With DFT (r2SCAN), we obtain for Th3O4Se2 (I4/mmm) a magnetic moment per atom of 0.00 μB per atom.

Calculations on cubic Ca6GaSbO2 (No. 225) with DFT (r2SCAN) yield a magnetic moment per atom of 0.00 μB per atom.

With r2SCAN+rVV10, we obtain for triclinic ZnMo3S4 (No. 1) a magnetic moment per atom of 0.00 μB per atom.

Calculations on orthorhombic Na2Pd2Ag (No. 71) with DFT (r2SCAN) yield a magnetic moment per atom of 0.00 μB per atom.

With DFT (r2SCAN), we obtain for tetragonal MgRhZn2 (No. 139) a magnetic moment per atom of 0.00 μB per atom.

With DFT (r2SCAN), we obtain for rhombohedral LaUS2 (No. 166) a magnetic moment per atom of 0.76 μB per atom.

With r2SCAN+rVV10, we obtain for Ce2BCN (Cmcm) a magnetic moment per atom of 0.07 μB per atom.

With DFT (PBE), we obtain for hexagonal BaCuSi (No. 194) a magnetic moment per atom of 0.00 μB per atom.

Calculations on hexagonal ScOsSi (No. 189) with DFT (r2SCAN) yield a magnetic moment per atom of 0.00 μB per atom.

Calculations on cubic Hg3Se2Cl2 (No. 199) with DFT (r2SCAN) yield a magnetic moment per atom of 0.00 μB per atom.

With DFT (r2SCAN), we obtain for trigonal Sr3La4O9 (No. 164) a magnetic moment per atom of 0.00 μB per atom.

Calculations on tetragonal ThCuAsO (No. 129) with r2SCAN+rVV10 yield a magnetic moment per atom of 0.00 μB per atom.